Computed values

Q: What does r2SCAN give for a dilute Cu solute in Co5Si2B (space group I4/mcm)?
A: The Cu solution enthalpy is 0.48 eV, the heat of solution of copper at its solubility limit is 0.48 eV, the Cu-induced volume change per dopant atom is 0.6 Å³ and the solution enthalpy difference (at saturation minus from the element) is 0.00 eV.

Task: estimate the r2SCAN result for a single copper impurity atom in C40 NbSi$_2$ (space group P6$_2$22).
Answer: Cu solution enthalpy 0.88 eV, heat of solution of copper at its solubility limit 1.16 eV and Cu-induced volume change per dopant atom 1.2 Å³